[BEEF-vdW on rev-vdW-DF2 geometries] bare Ni(111), ordered monolayer of the phosphonic acid C7H9O3P (R-PO(OH)2 → RPO3H* + ½ H2, R = benzyl) (remark: not checked against measurements; a small difference, which magnifies errors): reaction energy per additional molecule as coverage goes from 3.21 to 3.85 nm⁻² (negative if favourable) = -0.3 eV, reaction energy per additional molecule as coverage goes from 3.85 to 4.81 nm⁻² (negative if favourable) = -1.0 eV
[BEEF-vdW on rev-vdW-DF2 geometries] bare (101̄0) surface of AlN, ordered monolayer of the phosphonic acid C6H2F5O3P (R-PO(OH)2 → RPO3H* + H*, R = pentafluorophenyl, H* on a surface anion) (remark: not checked against measurements; a small difference, which magnifies errors; at one density or more, protons moved, so the layer isn't quite the equation's product; at one density or more, the molecules pull a cation off the surface, and may etch it): reaction energy per additional molecule as coverage goes from 3.24 to 4.32 nm⁻² (negative if favourable) = -1.3 eV